{"compound": "orthorhombic InGaSb2", "space_group": "C222", "system": "neutral point defect V(Ga) (site 1 of 2), 36-atom cell, from the pure elements", "method": "DFT (r2SCAN)", "E_f [eV]": 0.39}
{"compound": "PtNi5GeSi5", "space_group": "Pm", "system": "neutral Ni vacancy (site 4 of 5), 24-atom cell, from the pure elements", "method": "PET-OMat-S (machine-learned potential)", "E_f [eV]": 1.46}
{"compound": "triclinic TaMo3Se6Te2", "space_group": "P1", "system": "neutral point defect V(Mo) (site 3 of 3), 24-atom cell, from the pure elements", "method": "DFT (LDA)", "remark": "doubtful: it includes the strain energy of another functional's geometry", "E_f [eV]": 4.17}
{"compound": "monoclinic Pd3Zn2O8", "space_group": "C2/m", "system": "neutral point defect Zn(Pd) (site 1 of 2), 26-atom cell, from the pure elements", "method": "MACE-MPA-0+D3(BJ) (machine-learned potential)", "E_f [eV]": -1.09}
{"compound": "tetragonal Ag6ZnGa", "space_group": "P4/mmm", "system": "neutral point defect V(Zn), 32-atom cell, from the pure elements", "method": "hybrid DFT (HSE06)", "remark": "doubtful: it includes the strain energy of another functional's geometry", "E_f [eV]": 0.82}
{"compound": "triclinic Ba3PdSn3", "space_group": "P-1", "system": "neutral point defect H(i), 28-atom cell, from the pure elements", "method": "vdW-DF2", "remark": "doubtful: it includes the strain energy of another functional's geometry", "E_f [eV]": -0.38}
{"compound": "orthorhombic TaNb3N4", "space_group": "Amm2", "system": "neutral point defect Ta(Nb) (site 2 of 3), 24-atom cell, from the pure elements", "method": "hybrid DFT (HSE06)", "remark": "doubtful: it includes the strain energy of another functional's geometry", "E_f [eV]": 0.02}
{"compound": "tetragonal Y4Rh3Bi8", "space_group": "P-4m2", "system": "neutral point defect Y(Bi) (site 2 of 4), 30-atom cell, from the pure elements", "method": "DFT (r2SCAN)", "remark": "doubtful", "E_f [eV]": -0.29}
{"compound": "orthorhombic CaAu2", "space_group": "Imma", "system": "neutral point defect Au(i), 24-atom cell, Ca-rich", "method": "SevenNet-l3i5 (machine-learned potential)", "E_f [eV]": 1.39}
{"compound": "orthorhombic Se", "space_group": "P212121", "system": "neutral point defect Se(i), 32-atom cell, from the pure elements", "method": "r2SCAN+rVV10", "remark": "doubtful: it includes the strain energy of another functional's geometry", "E_f [eV]": 0.19}
{"compound": "trigonal GaAlAs2", "space_group": "P3m1", "system": "neutral point defect V(As) (site 5 of 6), 48-atom cell, from the pure elements", "method": "r2SCAN+D3(BJ)-ATM", "remark": "doubtful: it includes the strain energy of another functional's geometry", "E_f [eV]": 4.50}
{"compound": "monoclinic Pt2AgSe4", "space_group": "P2/m", "system": "neutral point defect V(Pt) (site 2 of 3), 28-atom cell, from the pure elements", "method": "DFT (LDA)", "remark": "doubtful: it includes the strain energy of another functional's geometry", "E_f [eV]": 2.05}
{"compound": "Zr3IrN", "space_group": "Cmcm", "system": "neutral N vacancy, 30-atom cell, from the pure elements", "method": "r2SCAN+SOC", "E_f [eV]": 4.32}
{"compound": "Sc4Sb3Te", "space_group": "Cmmm", "system": "neutral B interstitial, 32-atom cell, from the pure elements", "method": "DFT (PBEsol)", "E_f [eV]": 2.24}
{"compound": "cubic V3W", "space_group": "Fm-3m", "system": "neutral vanadium-on-tungsten antisite, 32-atom cell, W-rich", "method": "PET-OMat-S (machine-learned potential)", "E_f [eV]": 0.25}
{"compound": "rhombohedral AlBNP", "space_group": "R3m", "system": "neutral point defect V(B), 64-atom cell, from the pure elements", "method": "HSE06+D3(BJ)", "remark": "doubtful: it includes the strain energy of another functional's geometry", "E_f [eV]": 4.23}
{"compound": "hexagonal Tl3BO3", "space_group": "P63/m", "system": "neutral point defect V(B), 28-atom cell, from the pure elements", "method": "SevenNet-l3i5 (machine-learned potential)", "E_f [eV]": 7.52}
{"compound": "rhombohedral Ta2V3Co", "space_group": "R-3m", "system": "neutral point defect Co(V), 24-atom cell, from the pure elements", "method": "rev-vdW-DF2", "remark": "doubtful: it includes the strain energy of another functional's geometry", "E_f [eV]": -0.27}
{"compound": "monoclinic NiGeP3", "space_group": "Cc", "system": "neutral point defect V(Ni), 30-atom cell, from the pure elements", "method": "DFT (r2SCAN)", "E_f [eV]": 2.11}
{"compound": "TaNbCo5Ni", "space_group": "P4/mmm", "system": "neutral Ni vacancy, 32-atom cell, from the pure elements", "method": "hybrid DFT (HSE06)", "remark": "doubtful: it includes the strain energy of another functional's geometry", "E_f [eV]": 2.20}
{"compound": "orthorhombic Al4P2AsSb", "space_group": "Amm2", "system": "neutral point defect As(Sb), 48-atom cell, from the pure elements", "method": "DFT (PBEsol)", "E_f [eV]": -0.99}
{"compound": "tetragonal Y2AgAl8", "space_group": "P4/mmm", "system": "neutral point defect V(Al) (site 1 of 3), 33-atom cell, from the pure elements", "method": "DFT (PBEsol)", "E_f [eV]": 1.24}
{"compound": "trigonal Si5C3", "space_group": "P3m1", "system": "neutral point defect V(C) (site 2 of 3), 32-atom cell, Si-rich", "method": "PET-MAD-S 1.6 (machine-learned potential)", "E_f [eV]": 0.41}
{"compound": "cubic Ra2IrNiO6", "space_group": "Fm-3m", "system": "neutral point defect Ni(i), 30-atom cell, from the pure elements", "method": "DFT (r2SCAN)", "E_f [eV]": 2.15}
{"compound": "monoclinic RbTaSBr4", "space_group": "C2", "system": "neutral point defect V(Br) (2-fold site), 28-atom cell, from the pure elements", "method": "TM", "remark": "doubtful: it includes the strain energy of another functional's geometry", "E_f [eV]": 2.97}
{"compound": "tetragonal ScRhGaAl4", "space_group": "P4/mmm", "system": "neutral point defect Ga(i), 28-atom cell, from the pure elements", "method": "AM05", "remark": "doubtful: it includes the strain energy of another functional's geometry", "E_f [eV]": 1.43}
{"compound": "monoclinic TiMo6Al", "space_group": "C2/m", "system": "neutral point defect V(Mo) (next to 2 Al, 4 Mo and 2 Ti), 24-atom cell, from the pure elements", "method": "MS1", "remark": "doubtful: it includes the strain energy of another functional's geometry", "E_f [eV]": 2.93}
{"compound": "trigonal PtPbAsO6", "space_group": "P312", "system": "neutral point defect Cu(i), 27-atom cell, from the pure elements", "method": "WC", "remark": "doubtful: it includes the strain energy of another functional's geometry", "E_f [eV]": 0.30}
{"compound": "tetragonal Hf4ZrC2N3", "space_group": "I4mm", "system": "neutral point defect V(Zr), 50-atom cell, from the pure elements", "method": "DFT (r2SCAN)", "E_f [eV]": 6.24}
{"compound": "monoclinic SnSi6", "space_group": "C2/m", "system": "neutral point defect H(i), 42-atom cell, Si-rich", "method": "AM05", "remark": "doubtful: it includes the strain energy of another functional's geometry", "E_f [eV]": 1.28}
{"compound": "La3SeO3", "space_group": "R-3", "system": "neutral Se vacancy, 28-atom cell, from the pure elements", "method": "WC", "remark": "doubtful: it includes the strain energy of another functional's geometry", "E_f [eV]": 4.87}
{"compound": "Ti3Ag2", "space_group": "I4/mmm", "system": "neutral Ti-on-Ag antisite, 25-atom cell, Ag-rich", "method": "DFT (PBEsol)", "E_f [eV]": 0.78}